Calculated properties

r²SCAN gives orthorhombic Al₂Si₃Sr₃ (Cmcm, No. 63) a plasma frequency of 2.58 eV, a rms Fermi velocity of 3.94 ×10⁵ m/s, a resistivity times mean free path of 30.7 ×10⁻¹⁶ Ω m², a lowest plasma frequency of 1.90 eV, a highest plasma frequency of 3.26 eV and a resistivity times mean free path along best axis of 20.4 ×10⁻¹⁶ Ω m².